Simulation summary

Calculations on the etch step (*Si)SiF3 + HF(g) + NH3(g) → *SiH + NH3(g) + SiF4(g) (HF breaking the last Si-Si back bond, with NH3 as the proton's relay; once the site has reacted with 2 HF) on hydrogen-terminated silicon (110) with one Si-H bond per top-layer atom (computational cell spanning 1.25 nm² in the surface plane) with transition-state theory on HSE06-D3(BJ)//r²SCAN+rVV10 with a CCSD(T) cluster correction (remark: r2SCAN+rVV10 missed its lab check on barriers) yield a log10 of the rate constant of crossing the barrier in s⁻¹ (from an intermediate, 25 °C) of 6.5, a log10 of the rate constant of crossing the barrier in s⁻¹ (from an intermediate, 250 °C) of 9.7 and a log10 of the rate constant of crossing the barrier in s⁻¹ (from an intermediate, 600 °C) of 11.3.
With transition-state theory on r²SCAN+rVV10, we obtain for the etch step (*Ge)2(*SiF)GeF → the surface without it + GeF2(g) (GeF2 leaving, with its neighbour's F) on Si0.5Ge0.5(100)-2×1 capped with one F per dimer atom (simulation cell with a 1.22 nm² cross-section parallel to the surface) (remark: this method missed its lab check on barriers; for the first to leave a perfect terrace; one random arrangement of the alloy; the products lie above the transition state) a log10 of the rate constant of crossing the barrier in s⁻¹ (25 °C) of -52.6, a log10 of the rate constant of crossing the barrier in s⁻¹ (250 °C) of -23.7 and a log10 of the rate constant of crossing the barrier in s⁻¹ (600 °C) of -8.3.
With transition-state theory on HSE06-D3(BJ)//r²SCAN+rVV10, we obtain for the reaction O-H* + Ta(NMe2)5 → O-Ta(NMe2)4* + HNMe2 (first ligand exchange) on hydroxylated α-Al2O3(0001), with 15.3 bridging OH per nm² (1.37 nm² cell) (remark: r2SCAN+rVV10 missed its lab check on barriers) a log10 of the rate constant of crossing the barrier in s⁻¹ (from the adsorbed state, 100 °C) of -3.6, a log10 of the rate constant of crossing the barrier in s⁻¹ (from the adsorbed state, 200 °C) of 0.0, a log10 of the rate constant of crossing the barrier in s⁻¹ (from the adsorbed state, 300 °C) of 2.3 and a log10 of the rate constant of crossing the barrier in s⁻¹ (from the adsorbed state, 400 °C) of 3.9.
Calculations on the reaction Si2H6(g) → Si2H5* + H* (dissociative adsorption) at the two atoms of one dimer (bare Si and bare Si) on clean Si(001)-(2×1) with one C atom in the nearest equivalent top-layer site not bonded to the reaction site (cell cross-section 2.36 nm² parallel to the surface) with transition-state theory on HSE06-D3(BJ)//r²SCAN+rVV10 (remark: r2SCAN+rVV10 missed its lab check on barriers) yield a log10 of the rate constant of crossing the barrier in s⁻¹ (from the adsorbed state, 1000 °C) of 11.4.
Calculations on the reaction O-Ru(C5H5)* + H2 → O-RuH* + CpH (co-reactant's ligand exchange; following O-H* + RuCp2 → O-Ru(C5H5)* + CpH; the grafted Ru is bonded to one O and one OH of the surface) on α-cristobalite SiO2(101) surface with a single-silanol density of 4.9 nm⁻² (cell cross-section 1.63 nm² parallel to the surface) with transition-state theory on HSE06-D3(BJ)//r²SCAN+rVV10 (remark: r2SCAN+rVV10 missed its lab check on barriers; a spin crossing wasn't calculated; the products lie above the transition state) yield a log10 of the rate constant of crossing the barrier in s⁻¹ (from the adsorbed state, 300 °C) of -0.9 and a log10 of the rate constant of crossing the barrier in s⁻¹ (from the adsorbed state, 400 °C) of 1.1.
Calculations on the reaction Ga(CH3)2* + H* → GaCH3* + CH4(g) (elimination from an adsorbed fragment; the group's CH3 leaves with the other site's H) at two bonded surface atoms (Ga-H and N-Ga(CH3)2) on otherwise bare GaN(10-10) (cell cross-section 1.32 nm² parallel to the surface) with transition-state theory on r²SCAN+rVV10 (remark: not checked against measurements) yield a log10 of the rate constant of crossing the barrier in s⁻¹ (700 °C) of 1.8, a log10 of the rate constant of crossing the barrier in s⁻¹ (900 °C) of 3.8 and a log10 of the rate constant of crossing the barrier in s⁻¹ (1100 °C) of 5.3.
Calculations on the etch step (*N)2(*NH)Si(NH2) + HF(g) + HF(g) → (*N)(*NH)SiF(NH2) + *NH + HF(g) (HF breaking the Si-N back bond (to *N), with a second HF as the proton's relay) on amorphous Si3N4 with 4.3 NH2 and 4.3 NH per nm² (at the Si that starts bonded to N at 1.71, N at 1.71, N at 1.81 and N at 1.85 Å, whose 1.81 Å bond breaks, 1.16 nm² cell) with transition-state theory on r²SCAN+rVV10 (remark: this method missed its lab check on barriers; a higher saddle may lie on the way; a lower adsorbed state, with the proton already passed, may exist; a proton is already shared or passed in the adsorbed state; its edge-sharing tetrahedra may be unusually reactive; one patch of a glass that a learned potential made; one site of one small amorphous model; the surface is metastable, as it has a lower form) yield a log10 of the rate constant of crossing the barrier in s⁻¹ (from the adsorbed state, 25 °C) of -13.5, a log10 of the rate constant of crossing the barrier in s⁻¹ (from the adsorbed state, 250 °C) of -2.3 and a log10 of the rate constant of crossing the barrier in s⁻¹ (from the adsorbed state, 600 °C) of 3.6.
With transition-state theory on ωB97M-V//r²SCAN+rVV10, we obtain for the reaction H* + H* → H2(g) (recombinative desorption) at two bonded surface atoms (Ga-H and N-H) on otherwise clean Al0.5Ga0.5N(10-10) (1.27 nm² cell) (remark: r2SCAN+rVV10 missed its lab check on barriers; one random arrangement of the alloy) a log10 of the rate constant of crossing the barrier in s⁻¹ (700 °C) of 0.3, a log10 of the rate constant of crossing the barrier in s⁻¹ (900 °C) of 2.5 and a log10 of the rate constant of crossing the barrier in s⁻¹ (1100 °C) of 4.1.
With transition-state theory on r²SCAN+rVV10, we obtain for the etch step *Mo + *O → MoO(g) (the Mo is an adatom, and takes O from the terrace) on Mo(110) with 0.9 O/nm² on the terrace (simulation cell with a 1.12 nm² cross-section parallel to the surface) (remark: not checked against measurements; a higher saddle may lie on the way; the products lie above the transition state) a log10 of the rate constant of crossing the barrier in s⁻¹ (25 °C) of -3.7, a log10 of the rate constant of crossing the barrier in s⁻¹ (250 °C) of 3.3 and a log10 of the rate constant of crossing the barrier in s⁻¹ (600 °C) of 7.0.
With transition-state theory on rev-vdW-DF2//r²SCAN+rVV10, we obtain for the reaction Zn (adatom) + Ga (top layer) → Zn (top layer) + Ga (adatom) (an adatom's exchange into the top layer) on clean GaP(110) surface (cell cross-section 1.25 nm² parallel to the surface) (remark: not checked against measurements) a log10 of the rate constant of crossing the barrier in s⁻¹ (400 °C) of 3.4, a log10 of the rate constant of crossing the barrier in s⁻¹ (550 °C) of 5.1 and a log10 of the rate constant of crossing the barrier in s⁻¹ (700 °C) of 6.3.